Simulation summary

Task: estimate the r2SCAN with spin-orbit coupling, self-consistent result for BiMn2Sn (Pnma, orthorhombic).
Answer: MCA constant K from self-consistent r2SCAN calculations 4.54 MJ/m³ and self-consistent r2SCAN magnetic anisotropy energy per magnetic atom 1.276 meV